DFT results

Q: What does GGA-PBE give for trigonal ScGa2AlN4 (P3m1) ((0001) biaxial strain, ε = +3.6%)?
A: The V/N is 12.7 Å³/atom.

Task: estimate the GGA-PBEsol result for orthorhombic Sc3InN4 (Fmmm).
Answer: V/N 11.6 Å³/atom

Task: estimate the GGA-PBEsol result for rhombohedral PbSn (R-3m) ((10-10) biaxial strain, ε = -3%).
Answer: V/N 28.0 Å³/atom

Q: What does PET-MAD-S 1.6 (machine-learned potential) give for trigonal BaCd2P2 (P-3m1)?
A: The V/N is 25.8 Å³/atom.

Task: estimate the PET-OMat-S (machine-learned potential) result for tetragonal TiVO4 (I-4m2) ((001) biaxial strain, ε = +2.4%).
Answer: V/N 11.8 Å³/atom

Q: What does PBEsol+D3(BJ) give for defect chalcopyrite CdAl2Te4 ([100] axis strained uniaxially by +2%)?
A: The V/N is 30.2 Å³/atom.

Q: What does GGA-PBEsol give for CdSiCS (P3m1) (-1% uniaxial strain along [0001])?
A: The V/N is 15.3 Å³/atom.

Task: estimate the MACE-MPA-0 (machine-learned potential) result for tetragonal La2FeAlO6 (I4/m) ((110) biaxial strain, ε = +3%).
Answer: V/N 12.2 Å³/atom